First-principles data

compound	system	method	remark	log10 of the relative uptake rate on Cu(111) versus SiO2 at 150 °C	log10 of the relative uptake rate on Cu(111) versus SiO2 at 250 °C	log10 of the relative uptake rate on Cu(111) versus SiO2 at 350 °C
bare Cu(111) versus amorphous SiO2 with 4.1 OH per nm²	initial uptake of (cyclopentadienyl)tris(dimethylamido)hafnium after the inhibitor hexafluoroacetylacetone (enol) (100 Pa; a full layer wherever it stays), precursor at 10 Pa	transition-state theory on rev-vdW-DF2//r²SCAN+rVV10 (no better than guessing on published processes)	this method missed its lab check on sticking probabilities; first steps on ideal surfaces, not a film's selectivity; one patch of a glass that a learned potential made; the slab has a lower form; this approach missed its lab check on selectivity; uptake on Cu(111) is rough	-1.6	-2.5	-3.1